Simulation summary

Mg2YBiO6 [R3], neutral Y vacancy, 40-atom cell, from the pure elements by DFT-r2SCAN -> defect formation energy 14.1 eV